Simulation summary

Task: estimate the HISS result for Mg on Sc's site in cubic Sc2O3 (space group Ia-3) (on the Sc site with 6 O neighbours at a mean 2.12 Å, net spin 2 μB at charge +1 and 1 μB at charge 0) (remark: the same atoms are lower as another defect; from an extrapolated curve; such values missed their lab check).
Answer: E_rel (q = +1, from the q = 0 geometry) 1.39 eV and Huang–Rhys factor in charge state +1, starting from the geometry of charge state 0 28

Task: estimate the HISS result for Co on Ti's site in rutile TiO2 (space group P42/mnm) (net spin 4 μB at charge -1 and 3 μB at charge -2) (remark: the spin is unsure; depends on the cell's size; such values missed their lab check).
Answer: E_rel (q = -1, from the q = -2 geometry) 0.92 eV, Huang–Rhys factor in charge state -1, starting from the geometry of charge state -2 12, ħω_eff, charge state q = -1, along the -1/-2 configuration coordinate 72 meV, E_rel (q = -2, from the q = -1 geometry) 0.90 eV, Huang–Rhys factor in charge state -2, starting from the geometry of charge state -1 12 and ħω_eff, charge state q = -2, along the -1/-2 configuration coordinate 69 meV

Task: estimate the DD-r2SCAN result for a complex of N incorporated on the C sublattice and a vacancy on the C sublattice in 4H-SiC (space group P6₃mc) (h and k C sites, moment 0 μB for q = +1 and 1 μB for q = 0, metastable structure for q = +1) (remark: such values missed their lab check).
Answer: E_rel (q = +1, from the q = 0 geometry) 0.56 eV, Huang–Rhys factor in charge state +1, starting from the geometry of charge state 0 13, ħω_eff, charge state q = +1, along the +1/0 configuration coordinate 38 meV, E_rel (q = 0, from the q = +1 geometry) 0.60 eV, Huang–Rhys factor in charge state 0, starting from the geometry of charge state +1 13 and ħω_eff, charge state q = 0, along the +1/0 configuration coordinate 42 meV

Task: estimate the HISS result for Fe incorporated on the Mg sublattice in MgO (total spin moment of 5 μB in the +1 charge state and 4 μB in the 0 charge state) (remark: such values missed their lab check).
Answer: E_rel (q = +1, from the q = 0 geometry) 1.31 eV, Huang–Rhys factor in charge state +1, starting from the geometry of charge state 0 16, ħω_eff, charge state q = +1, along the +1/0 configuration coordinate 77 meV, E_rel (q = 0, from the q = +1 geometry) 1.33 eV, Huang–Rhys factor in charge state 0, starting from the geometry of charge state +1 17 and ħω_eff, charge state q = 0, along the +1/0 configuration coordinate 77 meV

Q: What does DD-r2SCAN give for a complex of Nb incorporated on the Hf sublattice and H at an interstitial site in baddeleyite-type HfO₂ (net spin moment: 1 μB for charge +1, 0 μB for charge 0, metastable defect configuration for charge +1) (remark: a lower electronic state was found; such values missed their lab check)?
A: The E_rel (q = +1, from the q = 0 geometry) is 2.96 eV and the E_rel (q = 0, from the q = +1 geometry) is 2.55 eV.

Task: estimate the DFT-HSE06 result for O incorporated on the As sublattice in AlAs (total spin moment of 0 μB in the +1 charge state and 1 μB in the 0 charge state) (remark: such values missed their lab check).
Answer: E_rel (q = +1, from the q = 0 geometry) 0.54 eV, Huang–Rhys factor in charge state +1, starting from the geometry of charge state 0 24, ħω_eff, charge state q = +1, along the +1/0 configuration coordinate 22 meV, E_rel (q = 0, from the q = +1 geometry) 0.37 eV, Huang–Rhys factor in charge state 0, starting from the geometry of charge state +1 15 and ħω_eff, charge state q = 0, along the +1/0 configuration coordinate 23 meV

Q: What does HISS give for Ge incorporated on the La sublattice in A-La₂O₃ (total spin moment of 0 μB in the -1 charge state and 1 μB in the -2 charge state) (remark: one charge is never the lowest (negative U); such values missed their lab check)?
A: The E_rel (q = -1, from the q = -2 geometry) is 2.13 eV.

Q: What does HISS give for O on Si's site in diamond cubic Si (space group Fd-3m) (net spin 1 μB at charge +1 and 0 μB at charge 0) (remark: it has rearranged away from the named sites; a lower electronic state was found; from an extrapolated curve; such values missed their lab check)?
A: The E_rel (q = +1, from the q = 0 geometry) is 0.79 eV.

Q: What does DFT-HSE06 give for As incorporated on the N sublattice in AlN (total spin moment of 1 μB in the +3 charge state and 2 μB in the +2 charge state) (remark: the spin is unsure; a lower electronic state was found; such values missed their lab check)?
A: The E_rel (q = +3, from the q = +2 geometry) is 1.06 eV and the E_rel (q = +2, from the q = +3 geometry) is 2.67 eV.

Task: estimate the DD-r2SCAN result for a complex of Se incorporated on the As sublattice and H at an interstitial site in GaAs (net spin moment: 0 μB for charge +2, 1 μB for charge +1, metastable defect configuration for charge +1) (remark: one charge is never the lowest (negative U); the pair isn't bound at some charges; such values missed their lab check).
Answer: E_rel (q = +2, from the q = +1 geometry) 0.38 eV, Huang–Rhys factor in charge state +2, starting from the geometry of charge state +1 19, ħω_eff, charge state q = +2, along the +2/+1 configuration coordinate 20 meV, E_rel (q = +1, from the q = +2 geometry) 0.31 eV, Huang–Rhys factor in charge state +1, starting from the geometry of charge state +2 18 and ħω_eff, charge state q = +1, along the +2/+1 configuration coordinate 17 meV

Task: estimate the HISS result for a complex of C incorporated on the Si sublattice and a vacancy on the O sublattice in quartz (SiO₂) (space group P3₂21) (net spin moment: 0 μB for charge 0, 1 μB for charge -1, metastable defect configuration for charge -1) (remark: from an extrapolated curve; such values missed their lab check).
Answer: E_rel (q = -1, from the q = 0 geometry) 2.32 eV and Huang–Rhys factor in charge state -1, starting from the geometry of charge state 0 77

Task: estimate the DFT-HSE06 result for Cd incorporated on the Zr sublattice in m-ZrO₂ (total spin moment of 1 μB in the +1 charge state and 0 μB in the 0 charge state) (remark: the same atoms are lower as another defect; from an extrapolated curve; such values missed their lab check).
Answer: E_rel (q = +1, from the q = 0 geometry) 1.06 eV and Huang–Rhys factor in charge state +1, starting from the geometry of charge state 0 27

Task: estimate the HISS result for Ni incorporated on the Y sublattice in cubic Y₂O₃ (Y site, CN = 6 (O), d_avg = 2.28 Å, M = 1 μB (q = -2), 0 μB (q = -3), metastable at q = -3) (remark: it has rearranged away from the named sites; a lower electronic state was found; one charge would lose its carrier to a band; such values missed their lab check).
Answer: E_rel (q = -2, from the q = -3 geometry) 1.49 eV and E_rel (q = -3, from the q = -2 geometry) 1.79 eV

Task: estimate the DD-r2SCAN result for W at an interstitial site in alpha-Al₂O₃ (net spin moment: 1 μB for charge +3, 2 μB for charge +2, metastable defect configuration for charge +3) (remark: one charge is never the lowest (negative U); the same atoms are lower as another defect; such values missed their lab check).
Answer: E_rel (q = +3, from the q = +2 geometry) 1.18 eV, Huang–Rhys factor in charge state +3, starting from the geometry of charge state +2 13, ħω_eff, charge state q = +3, along the +3/+2 configuration coordinate 82 meV, E_rel (q = +2, from the q = +3 geometry) 1.20 eV, Huang–Rhys factor in charge state +2, starting from the geometry of charge state +3 13 and ħω_eff, charge state q = +2, along the +3/+2 configuration coordinate 83 meV

Q: What does DFT-HSE06 give for Ta incorporated on the Ge sublattice in rutile GeO₂ (total spin moment of 0 μB in the +1 charge state and 1 μB in the 0 charge state) (remark: such values missed their lab check)?
A: The E_rel (q = +1, from the q = 0 geometry) is 0.78 eV, the Huang–Rhys factor in charge state +1, starting from the geometry of charge state 0 is 11, the ħω_eff, charge state q = +1, along the +1/0 configuration coordinate is 61 meV, the E_rel (q = 0, from the q = +1 geometry) is 0.76 eV, the Huang–Rhys factor in charge state 0, starting from the geometry of charge state +1 is 11 and the ħω_eff, charge state q = 0, along the +1/0 configuration coordinate is 59 meV.

Q: What does DD-r2SCAN give for Ge on Si's site next to Ge on Si's site in beta-Si3N4 (space group P63/m) (net spin 0 μB at charge 0 and 1 μB at charge -1) (remark: one charge is never the lowest (negative U); the pair isn't bound at some charges; from an extrapolated curve; such values missed their lab check)?
A: The E_rel (q = -1, from the q = 0 geometry) is 1.60 eV and the Huang–Rhys factor in charge state -1, starting from the geometry of charge state 0 is 35.